single Hf atom on a freestanding hexagonal-phase SiO2 bilayer, pristine / RPBE on r²SCAN+rVV10 geometries (remark: not checked against measurements; a trap on the path costs more to leave; assumes that the spin changes freely) / barrier to pass through the sheet from where it lands 1.88 eV
AlAs4In3 (No. 215), W interstitial defect, ordered alloy / DD-RSH-CAM / distance from the W atom to its nearest neighbour, Al (charge +3) 2.76 Å / distance from the W atom to its nearest neighbour, As (charge +2) 2.52 Å / distance from the W atom to its nearest neighbour, As (charge +1) 2.51 Å / distance from the W atom to its nearest neighbour, Al (charge 0) 2.58 Å
Si(OH)3-N(SiH3)2 + H2SO4 reaction in water (Si–N bond breaking, silicon nitride cluster model), associative mechanism, 3 additional explicit waters, preformed etchant complex at 1 mol/L / r²SCAN-D4/SMD//B3LYP-D4 (remark: this method missed its lab check) / Gibbs energy of the reactant complex relative to the separated reactants (25 °C) 7.7 kJ/mol / Gibbs energy of the first transition state relative to the separated reactants (Si-O forms and H transfer, 25 °C) 45.8 kJ/mol / Gibbs energy of the intermediate relative to the separated reactants (adduct, 25 °C) 26.8 kJ/mol / Gibbs energy of the second transition state relative to the separated reactants (Si-N breaks, 25 °C) 34.0 kJ/mol / Gibbs energy of the product complex relative to the separated reactants (25 °C) -5.6 kJ/mol
Cl_Ti defect 4.0 Å beneath the Al-terminated (110) surface of Al3Ti, Cl displaced from the lattice site after relaxation / rev-vdW-DF2 / height of Cl above the clean surface's top atoms -2.37 Å / displacement of Cl from the lattice site 1.66 Å / distance from Cl to the nearest Al 2.45 Å / distance from Cl to the nearest Ti 2.83 Å / Bader charge of Cl -1.02 e / largest displacement of a host atom 1.19 Å
monoclinic HfO2 (No. 14), Ir interstitial defect, net spin moment: 1 μB for charge 0, 0 μB for charge -1, metastable defect configuration for charge 0 / DFT-HSE06 (remark: one charge is never the lowest (negative U); the host also self-traps holes; such energies were too low in their lab check) / vertical emission energy if radiative (hole capture at charge -1) 2.37 eV / vertical photoionization energy (hole release from charge 0) 4.51 eV
bare Ru(0001) slab, inhibitor layer of methanesulfonic acid (bound by MeSO3H → CH3SO3* + ½ H2), in-plane cell area 1.57 nm² / optB88-vdW//r²SCAN+rVV10 (remark: r2SCAN+rVV10 missed its lab check on layers' densities and losses) / reaction energy per added molecule (from 3.8 to 4.4 per nm²) -1.95 eV / reaction energy per added molecule (from 4.4 to 5.1 per nm²) -1.80 eV / reaction energy per added molecule (from 5.1 to 5.7 per nm²) -1.17 eV / reaction energy per added molecule (from 5.7 to 6.3 per nm²) 0.82 eV
adlayer of IrCp on Ir(111), slab cell with a surface area of 1.61 nm² / rev-vdW-DF2 (remark: at best metastable in rev-vdW-DF2; a forced packing, past saturation; lies above a mixture of thinner and denser layers in rev-vdW-DF2) / work function (5.0 per nm²) 3.95 eV / mean Bader charge per adsorbate (5.0 per nm²) 0.03 e
the reaction Co(CH2CHCH2)* + H* → Co* + CH3CHCH2* on Al/Co-terminated CoAl(110) / optB88-vdW//rev-vdW-DF2 (remark: the same calculation in rev-vdW-DF2 missed its lab check; the program warned about an electronic state) / activation barrier from the separately adsorbed reactants 1.49 eV
H-passivated Si(100)-2×1 with each dimer atom bonded to one H, reaction Si-H* + BuSH → Si-SBu* + H2 (BuSH = butanethiol), 1.18 nm² supercell, gas pressure 10 Pa / transition-state theory on ωB97M-V//r²SCAN+rVV10 (remark: r2SCAN+rVV10 missed its lab check on sticking probabilities; with estimated vibrations) / log10 of the rate constant of the reaction from the adsorbed state in s⁻¹ (250 °C) -6.4
CHCHCHCHCO* + O* → CCHCHCHCO* + OH* step on the (0001) surface of Co / rev-vdW-DF2 / C-H distance in the transition state (breaking bond) 1.43 Å / H-O distance in the transition state (forming bond) 1.28 Å / magnitude of the transition state's imaginary frequency (rigid slab) 1556 cm-1 / net Bader charge on the adsorbate in the transition state -1.91 e / zero-point correction to the forward barrier -0.12 eV
NiSi (No. 62), vacancy-mediated migration of Ag, substitutional on the Ni site, paired with a Ni vacancy, b < a < c setting, chemical potentials limited by the elemental phases or spontaneous vacancy formation, competing compounds neglected / RPBE on r²SCAN geometries (remark: the same calculation in r2SCAN missed its lab check; an upper bound; diffusion in real samples may be far faster) / activation energy of diffusion with equilibrium vacancies (Ni-rich) 4.08 eV / activation energy of diffusion with equilibrium vacancies (Si-rich) 3.15 eV
N⁺ + B + 2e⁻ channel of gas-phase BN electron ionization, parent molecule: boron mononitride / r²SCAN-D4//ωB97X-D3(BJ) (remark: not checked against measurements) / thermochemical threshold energy at 0 K 19.59 eV